{"formula": "tetragonal MnCoPt6", "sg": "P4/mmm, no. 123", "xc": "r²SCAN", "magnitude of e²qQ/h at the Co site [MHz]": 27.6, "highest nuclear quadrupole resonance frequency of cobalt [MHz]": 5.90}
{"formula": "hexagonal CaPt3Ga2", "sg": "P6/mmm, no. 191", "xc": "r²SCAN", "magnitude of e²qQ/h at the Ga site [MHz]": 31.6, "highest nuclear quadrupole resonance frequency of gallium [MHz]": 15.8}
{"formula": "tetragonal Zr6PdZn", "sg": "I4/mmm, no. 139", "xc": "r²SCAN", "magnitude of e²qQ/h at the Zn site [MHz]": 12.4, "highest nuclear quadrupole resonance frequency of zinc [MHz]": 3.71}
{"formula": "tetragonal VNiRh6", "sg": "I4/mmm, no. 139", "xc": "r²SCAN", "magnitude of e²qQ/h at the Ni site [MHz]": 1.07, "highest nuclear quadrupole resonance frequency of nickel [MHz]": 0.537}
{"formula": "trigonal CaLaIrO6", "sg": "P-31c, no. 163", "xc": "r²SCAN", "magnitude of e²qQ/h at the La site [MHz]": 2.05, "highest nuclear quadrupole resonance frequency of lanthanum [MHz]": 0.438, "Vzz at the O nucleus [×10²¹ V/m²]": 6.24, "oxygen electric field gradient (EFG) asymmetry parameter": 0.30, "magnitude of e²qQ/h at the O site [MHz]": 3.86, "highest nuclear quadrupole resonance frequency of oxygen [MHz]": 1.14}
{"formula": "monoclinic NaNbOBr4", "sg": "C2, no. 5", "xc": "r2SCAN+rVV10", "magnitude of e²qQ/h at the Nb site [MHz]": 145, "highest nuclear quadrupole resonance frequency of niobium [MHz]": 24.1, "Vzz at the O nucleus [×10²¹ V/m²]": -2.07, "oxygen electric field gradient (EFG) asymmetry parameter": 0.21, "magnitude of e²qQ/h at the O site [MHz]": 1.28, "highest nuclear quadrupole resonance frequency of oxygen [MHz]": 0.381}
{"formula": "rhombohedral K2ScInI6", "sg": "R3, no. 146", "xc": "r2SCAN+rVV10", "magnitude of e²qQ/h at the In site [MHz]": 18.0, "highest nuclear quadrupole resonance frequency of indium [MHz]": 3.00}
{"formula": "monoclinic KSr2SbCl8", "sg": "P2/m, no. 10", "xc": "r2SCAN+rVV10", "magnitude of e²qQ/h at the Sr site [MHz]": 22.7, "highest nuclear quadrupole resonance frequency of strontium [MHz]": 3.55, "Vzz at the Sb nucleus [×10²¹ V/m²]": 6.04, "antimony electric field gradient (EFG) asymmetry parameter": 0.02, "magnitude of e²qQ/h at the Sb site [MHz]": 79.3, "highest nuclear quadrupole resonance frequency of antimony [MHz]": 23.8}
{"formula": "Na3MoO3F3", "sg": "R3", "xc": "r²SCAN", "magnitude of e²qQ/h at the O site [MHz]": 1.18, "highest nuclear quadrupole resonance frequency of oxygen [MHz]": 0.340, "Vzz at the F nucleus [×10²¹ V/m²]": 6.81, "fluorine electric field gradient (EFG) asymmetry parameter": 0.07}
{"formula": "monoclinic LiSbSiO5", "sg": "C2/c, no. 15", "xc": "r²SCAN", "magnitude of e²qQ/h at the Sb site [MHz]": 85.6, "highest nuclear quadrupole resonance frequency of antimony [MHz]": 23.4, "Vzz at the Si nucleus [×10²¹ V/m²]": 1.07, "silicon electric field gradient (EFG) asymmetry parameter": 0.94}
{"formula": "monoclinic MgCrF4", "sg": "C2/c, no. 15", "xc": "r2SCAN+U", "magnitude of e²qQ/h at the Cr site [MHz]": 6.97, "highest nuclear quadrupole resonance frequency of chromium [MHz]": 3.86}
{"formula": "hexagonal Ni3PtCu3", "sg": "P6_3/m, no. 176", "xc": "r²SCAN", "magnitude of e²qQ/h at the Cu site [MHz]": 5.33, "highest nuclear quadrupole resonance frequency of copper [MHz]": 2.67}
{"formula": "α-magnesium hydride", "xc": "r²SCAN", "magnitude of e²qQ/h at the H site [MHz]": 0.038, "highest nuclear quadrupole resonance frequency of hydrogen [MHz]": 0.034}
{"formula": "monoclinic Sr2Ag3RuO6", "sg": "C2/m, no. 12", "xc": "r²SCAN", "magnitude of e²qQ/h at the Ru site [MHz]": 40.9, "highest nuclear quadrupole resonance frequency of ruthenium [MHz]": 12.3}
{"formula": "NiTi2S4", "sg": "C2/m", "xc": "r²SCAN", "magnitude of e²qQ/h at the Ti site [MHz]": 7.89, "highest nuclear quadrupole resonance frequency of titanium [MHz]": 1.64}
{"formula": "triclinic La6CoIn2N", "sg": "P-1, no. 2", "xc": "r²SCAN", "magnitude of e²qQ/h at the In site [MHz]": 18.4, "highest nuclear quadrupole resonance frequency of indium [MHz]": 2.88, "Vzz at the N nucleus [×10²¹ V/m²]": -2.06, "nitrogen electric field gradient (EFG) asymmetry parameter": 0.01, "magnitude of e²qQ/h at the N site [MHz]": 1.02, "highest nuclear quadrupole resonance frequency of nitrogen [MHz]": 0.767}
{"formula": "orthorhombic Sc2CuSb", "sg": "Amm2, no. 38", "xc": "r²SCAN", "magnitude of e²qQ/h at the Sb site [MHz]": 83.2, "highest nuclear quadrupole resonance frequency of antimony [MHz]": 23.7}
{"formula": "hexagonal Sr2Ag2BiAs", "sg": "P-6m2, no. 187", "xc": "r2SCAN+rVV10", "magnitude of e²qQ/h at the Bi site [MHz]": 178, "highest nuclear quadrupole resonance frequency of bismuth [MHz]": 29.6, "Vzz at the As nucleus [×10²¹ V/m²]": -13.5, "arsenic electric field gradient (EFG) asymmetry parameter": 0.00, "magnitude of e²qQ/h at the As site [MHz]": 101, "highest nuclear quadrupole resonance frequency of arsenic [MHz]": 50.6}
{"formula": "monoclinic calcium strontium orthosilicate", "sg": "P2_1/m, no. 11", "xc": "r²SCAN", "magnitude of e²qQ/h at the Ca site [MHz]": 2.65, "highest nuclear quadrupole resonance frequency of calcium [MHz]": 0.551, "Vzz at the Si nucleus [×10²¹ V/m²]": 1.02, "silicon electric field gradient (EFG) asymmetry parameter": 0.51}
{"formula": "Y5Bi3S", "sg": "P63/mcm", "xc": "r2SCAN+rVV10", "magnitude of e²qQ/h at the S site [MHz]": 4.31, "highest nuclear quadrupole resonance frequency of sulfur [MHz]": 2.15}
{"formula": "tetragonal MgAl2Te4", "sg": "P-42m, no. 111", "xc": "r2SCAN+rVV10", "magnitude of e²qQ/h at the Al site [MHz]": 0.894, "highest nuclear quadrupole resonance frequency of aluminum [MHz]": 0.261, "Vzz at the Te nucleus [×10²¹ V/m²]": -28.6, "tellurium electric field gradient (EFG) asymmetry parameter": 0.67}
{"formula": "hexagonal Sr2LaAg6", "sg": "P6/mmm, no. 191", "xc": "r²SCAN", "magnitude of e²qQ/h at the La site [MHz]": 14.1, "highest nuclear quadrupole resonance frequency of lanthanum [MHz]": 3.03, "Vzz at the Ag nucleus [×10²¹ V/m²]": 8.99, "silver electric field gradient (EFG) asymmetry parameter": 0.26}
{"formula": "orthorhombic KSr2TaO5", "sg": "Immm, no. 71", "xc": "r²SCAN", "magnitude of e²qQ/h at the Sr site [MHz]": 46.3, "highest nuclear quadrupole resonance frequency of strontium [MHz]": 7.55, "Vzz at the Ta nucleus [×10²¹ V/m²]": -18.1, "tantalum electric field gradient (EFG) asymmetry parameter": 0.48, "magnitude of e²qQ/h at the Ta site [MHz]": 1386, "highest nuclear quadrupole resonance frequency of tantalum [MHz]": 290}
{"formula": "hexagonal strontium metaniobate", "sg": "P6_3/mcm, no. 193", "xc": "r²SCAN", "magnitude of e²qQ/h at the Nb site [MHz]": 2.83, "highest nuclear quadrupole resonance frequency of niobium [MHz]": 0.471, "Vzz at the O nucleus [×10²¹ V/m²]": 1.01, "oxygen electric field gradient (EFG) asymmetry parameter": 0.75, "magnitude of e²qQ/h at the O site [MHz]": 0.628, "highest nuclear quadrupole resonance frequency of oxygen [MHz]": 0.173}
{"formula": "orthorhombic InNb2S4", "sg": "Imm2, no. 44", "xc": "r²SCAN", "magnitude of e²qQ/h at the Nb site [MHz]": 32.8, "highest nuclear quadrupole resonance frequency of niobium [MHz]": 5.47}
{"formula": "tetragonal LaTi2Co2", "sg": "I4/mmm, no. 139", "xc": "r²SCAN", "magnitude of e²qQ/h at the Ti site [MHz]": 30.5, "highest nuclear quadrupole resonance frequency of titanium [MHz]": 6.54, "Vzz at the Co nucleus [×10²¹ V/m²]": -3.61, "cobalt electric field gradient (EFG) asymmetry parameter": 0.00, "magnitude of e²qQ/h at the Co site [MHz]": 36.7, "highest nuclear quadrupole resonance frequency of cobalt [MHz]": 7.87}
{"formula": "Ca2GaBi4", "sg": "I4/mmm", "xc": "r2SCAN+rVV10", "magnitude of e²qQ/h at the Ga site [MHz]": 11.2, "highest nuclear quadrupole resonance frequency of gallium [MHz]": 5.59, "Vzz at the Bi nucleus [×10²¹ V/m²]": -68.4, "bismuth electric field gradient (EFG) asymmetry parameter": 0.69, "magnitude of e²qQ/h at the Bi site [MHz]": 698, "highest nuclear quadrupole resonance frequency of bismuth [MHz]": 112}